Computed values

Within r²SCAN, an O atom (bonded to 1 In and 2 Ga; 2.84 Å from the defect) at an O vacancy holding two H (charge 0; as two H on metals; the missing O was bonded to 1 Ga and 3 Zn; nearest metals Zn at 1.7 Å, Zn at 1.9 Å, Zn at 2.5 Å, Ga at 3.1 Å and In at 3.4 Å) in amorphous InGaZnO4 (remark: not checked against measurements; a learned potential made the glass; with the core hole its sign may differ) is found to have an initial-state oxygen 1s core-electron binding energy minus its mean value in the film without defects of -0.26 eV and a ΔE_B(O 1s, initial state) with respect to the same site in the defect-free cell of 0.03 eV.